First-principles data

formula  space group  system  method  result
V2Ga2O7  C2/m, #12  -  MGGAC  reciprocal of the direction-averaged inverse hole effective mass 1.396 mₑ; maximum local spin moment 1.055 μ_B
KAuCl2  C2/m  (010) surface, 14.8 Å film  DFT-PBEsol  calculated lowest direct band-gap energy E_dir 3.494 eV
RuPtNi2Al2  P4mm  neutral Al-on-Ni antisite (13-fold site), 24-atom cell, from the pure elements  DFT-PBEsol  formation energy E_f -0.37 eV
VO2  Cmcm, #63  (110) face, d_slab = 14.0 Å  HSEsol  maximum local spin moment 1.599 μ_B